[DFT (r2SCAN)] Ta₆MoN₇ (P6̄2m, #189): V/N = 11 Å^3/atom
[DFT (r2SCAN)] CsCu₆O₈ (P4/m, #83): V/N = 13 Å^3/atom